Simulation summary

one He atom on isolated single-layer h-BN with a tetravacancy of one N and its three neighbours, functionalized with 6 H atoms, one on each rim atom (at the penetration transition state) was studied in r2SCAN+rVV10, where its opening enlargement, mean lateral displacement of the nearest N atoms away from the guest equals 0.01 Å.